amorphous InGaZnO_x (In/Ga/Zn molar ratio 10/1/1), In atom (bonded to 6 O; 3.64 Å from the defect) at an O vacancy with one H 2.5 Å away (charge -1; as H on metal; the missing O was bonded to 2 In and 1 Ga; the metals nearest to the vacant site are In at 1.4 Å, Ga at 1.6 Å, In at 2.2 Å, In at 3.2 Å and In at 3.5 Å)
functional: LAK on r²SCAN geometries
remark: such values missed their lab check, which had only other elements; a learned potential made the glass; metals trap two of the electrons, and in HSE06 such forms are almost never as stable as charge +1
indium-115 quadrupolar coupling C_Q: -198 MHz

amorphous In-Ga-Zn oxide (In:Ga:Zn = 5:1:6), In atom (with a share of the trapped electrons; neighbours O at 2.08, 2.16 and 2.19 Å; H at 2.24 Å; nearest metal Zn at 2.56 Å; 1.97 Å from the defect) at an O vacancy with one H 3.7 Å away (charge -1; as H on metal; the missing O was bonded to 2 In and 2 Zn; the metals nearest to the vacant site are Zn at 1.8 Å, In at 2.0 Å, Zn at 2.3 Å, In at 2.7 Å and In at 3.4 Å)
functional: LAK on r²SCAN geometries
remark: such values missed their lab check, which had only other elements; a learned potential made the glass; it may ionize in a larger cell; metals trap two of the electrons, and in HSE06 such forms are almost never as stable as charge +1
indium-115 quadrupolar coupling C_Q: 255 MHz
asymmetry parameter of the nuclear quadrupole interaction: 0.87